formula	symmetry	theory	remark	formation energy [eV per atom]
trigonal Zn3Hg2CdSe6	No. 156	PET-MAD-S 1.6+D3(BJ) (machine-learned potential)	-	-0.61
triclinic Zn2GaSbSO5	No. 1	DFT-PBEsol	-	-1.29
tetragonal ordered MgSe0.25Te0.75	No. 121	DFT-r2SCAN	-	-1.15
Li2BaSrSb2	P-4m2	SCAN+rVV10	-	-0.87
tetragonal AlNi3Ti2	No. 123	DFT-r2SCAN	-	-0.46
ZrNi2B2	I4/mmm	DFT (LDA)	doubtful: it includes the strain energy of another functional's geometry	-0.75
tetragonal Ti2ZrLuP2	No. 107	PET-OMat-S (machine-learned potential)	-	-1.13
monoclinic La6Sb3SeS2	No. 12	DFT-r2SCAN	-	-1.90
monoclinic ordered AgInSe0.5S1.5	No. 6	PET-OMat-S (machine-learned potential)	-	-0.38
cubic PtK2	No. 225	DFT-PBEsol	-	0.16
tetragonal CuSr2Ba2	No. 123	DFT-HSE06	doubtful: it includes the strain energy of another functional's geometry	0.00
cubic Pb2Lu2O7	No. 227	MACE-MPA-0 (machine-learned potential)	-	-2.27